DFT results

We ran DFT (PBE) on orthorhombic Mn3Fe2RuAs3 [Amm2] and found that its V/N is 14 Å³/atom.

When a (010) slab of monoclinic W2MoGeSi5 [Cm] (4.5 Å slab) is calculated with DFT (PBEsol), the average nearest-neighbor distance is 2.505 Å, the distance between the top and bottom atomic planes of the slab is 3.784 Å and the minimum atomic pair distance r_min is 2.475 Å.

We ran DFT (PBEsol) on hexagonal AgAl3 [P-6m2] and found that its N(E) within ~0.2 eV of E_F is 0.371 states/eV per atom.

When GeCSi4 [P-1] is calculated with DFT (PBEsol), the formation energy per atom is 0.1 eV/atom.

When a (100) slab of orthorhombic Sc2GaN3 [Cmc2_1] (10.7 Å slab) is calculated with DFT (PBEsol), the electron affinity is 1.9 eV.

When a two-dimensional crystal of ordered SnSe1.5S0.5 is calculated with DFT (r2SCAN), the electron affinity is 5.4 eV.

We ran r2SCAN+D3(BJ) on a sheet of SnSSe [C2/m] (3 layers) and found that its directional harmonic mean hole mass ⟨1/m_h*⟩⁻¹ is 0.615 mₑ.

When a sheet of ZrS2 is calculated with DFT (PBEsol), the valence band maximum below the vacuum level is 6.4 eV.

When a neutral Sn-on-Si antisite (Sn_Si) (site 4 of 6) in triclinic Si3GeSn2 [P1] (24-atom cell, μ_i = μ_i(pure element)) is calculated with DFT (LDA) (remark: doubtful: it includes the strain energy of another functional's geometry), the formation energy E_f is -0.1 eV.

We ran DFT (LDA) on Pb4TeS3 [Pm-3m] (remark: doubtful) and found that its G_H is 34.08 GPa, its Young's modulus (Voigt–Reuss–Hill average) is 86.20 GPa, its Poisson's ratio (Hill) is 0.265, its aggregate compressional wave velocity V_P is 3.594 km/s, its aggregate shear-wave velocity V_S is 2.034 km/s and its θ_D^el is 225.8 K.

When As substituting for Se (site 2 of 2) in TlGaTeSe [Ama2] (1 in 8) is calculated with AM05 (remark: doubtful: it includes the strain energy of another functional's geometry), the substitution energy is 1.7 eV.

We ran DFT (LDA) on a two-dimensional crystal of trigonal ordered In0.5Ga0.5Se [P3m1] (3-layer) and found that its energy of cleavage is 0.2 J m⁻².

We ran DFT (r2SCAN) on a two-dimensional crystal of WSeTe (remark: doubtful) and found that its valence band maximum below the vacuum level is 5.5 eV.

We ran DFT (LDA) on a two-dimensional crystal of trigonal ordered In0.5Ga0.5S0.5Se0.5 [P3m1] (3-layer) and found that its valence band maximum below the vacuum level is 5.9 eV.

When a (010) slab of orthorhombic CoAgCu3 [Imm2] (7.3 Å slab) is calculated with DFT (PBE), the average nearest-neighbor distance is 2.537 Å, the distance between the top and bottom atomic planes of the slab is 5.783 Å and the minimum atomic pair distance r_min is 2.479 Å.

When monoclinic ordered Al0.625In0.375P0.375As0.25Sb0.375 [Pm] is calculated with PET-OMAD-S (machine-learned potential), the V/N is 26 Å³/atom.